Calculated properties

Within r2SCAN meta-GGA, ordered InAs0.5P0.5 (P4/nmm, #129) (m/n superlattice, m = 2, n = 2) is found to have a density of 6.357 g/cm³, a mean distance to the nearest neighbour of 2.747 Å, a lattice constant a of 3.951 Å, a lattice constant c of 11.23 Å, a mean distance from P to its 6 nearest neighbours of 2.775 Å and a mean distance from As to its 6 nearest neighbours of 2.822 Å.

Within rigid-ion Morse (force field), BaLiCuO2 (Imma) (1 + 1 superlattice) (remark: doubtful: it relaxed to a cell whose proportions differ from the given one's by over 8%) is found to have a volume of 16 Å³ per atom.

TiNi2Pt2 (P2/m, #10) (m/n superlattice, m = 1, n = 1) was studied in HSE06 hybrid DFT (remark: doubtful), where its formation energy equals -0.4 eV per atom.

TaPd (P4/nmm) was studied in r2SCAN meta-GGA, where its lattice constant a equals 3.288 Å, its lattice constant c equals 6.065 Å, its density equals 14.56 g/cm³, its mean distance to the nearest neighbour equals 2.695 Å and its mean distance from Ta to its 14 nearest neighbours equals 2.974 Å.

Within DFT-LDA, SnPbSb2O4Cl2 (Amm2) is found to have an electron effective mass of 0.31 electron masses.

Within r2SCAN meta-GGA, a 2D form of ordered GaTe0.5Se0.5 (remark: doubtful: it includes the strain energy of another functional's geometry) is found to have a formation energy of -0.5 eV per atom.

HfTiFe4Al2 (P4/nmm, #129) (m/n superlattice, m = 2, n = 2) was studied in PET-OMat-S (machine-learned potential), where its shear modulus (Hill average) equals 92.14 GPa, its Young's modulus (Hill average) equals 232.4 GPa, its Poisson's ratio (Hill average) equals 0.261, its longitudinal speed of sound in a polycrystal equals 5.943 km/s, its transverse speed of sound in a polycrystal equals 3.379 km/s and its elastic Debye temperature equals 476.2 K.

Within DFT (PBEsol), Nb2NiPt (P2/m) (2 + 2 superlattice) is found to have a volume of 15 Å³ per atom.

ordered AlSb0.5As0.5 (Cmmm, #65) (m/n superlattice, m = 1, n = 1) was studied in DFT (PBEsol) (remark: doubtful), where its static dielectric constant equals 12.

Ni6SiGe (R-3m) (2 + 2 superlattice) was studied in r2SCAN meta-GGA, where its density equals 8.765 g/cm³, its mean distance to the nearest neighbour equals 2.448 Å, its lattice constant a equals 4.952 Å, its lattice constant c equals 24.25 Å, its mean distance from Si to its 12 nearest neighbours equals 2.461 Å and its mean distance from Ge to its 12 nearest neighbours equals 2.490 Å.

ordered Hf1.5Zr1.5N (R32, #155) (m/n superlattice, m = 1, n = 1) was studied in SevenNet-l3i5 (machine-learned potential), where its shear modulus (Hill average) equals 48.97 GPa, its Young's modulus (Hill average) equals 130.9 GPa, its highest zone-centre vibration of the computed cell equals 414.7 cm⁻¹, its Poisson's ratio (Hill average) equals 0.337, its longitudinal speed of sound in a polycrystal equals 4.539 km/s and its transverse speed of sound in a polycrystal equals 2.251 km/s.

Within PBEsol+DMFT, VMo2Si3C6 (P3m1, #156) is found to have a largest lasting moment of a d shell in the paramagnet of 0.197 μB, a largest instantaneous moment of a d shell of 1.757 μB and a mass enhancement of the quasiparticles of 1.148.

Within r2SCAN+D3(BJ), a sheet of CdBr2 is found to have a lattice constant a of 3.987 Å, a mean distance to the nearest neighbour of 2.790 Å and a height between the outermost atoms of 3.153 Å.

Within SevenNet-l3i5 (machine-learned potential), TaMoRh2 (P4/mmm, #123) (m/n superlattice, m = 4, n = 4) is found to have a volume of 16 Å³ per atom.

Within HSE06 hybrid DFT, Fe3Pd2Pt2Ni (I4mm) (1 + 1 superlattice) is found to have a calculated band gap of 0.0 eV.

Within HSE06 hybrid DFT, Ca2Cu2AsSb (Pmma, #51) is found to have a calculated band gap of 0.4 eV.